First-principles data

Formula  Space group  Functional  Result
ScTiRhPd  F-43m  DFT (PBEsol)  enthalpy of formation -0.73 eV/atom
CuAl2Ge2As5  C2  r2SCAN+rVV10  computed energy gap 0.77 eV
K2AgP  Cmcm  r2SCAN+rVV10  lowest optical phonon frequency ω_opt(Γ) 72 cm^-1; max. Gamma-point phonon frequency (incl. LO/TO splitting) 328 cm^-1
CaRhZnH  P-6m2  DFT (PBEsol)  square-wire resistivity ρ (w = 8 nm, T = 300 K) 11.2 μΩ-cm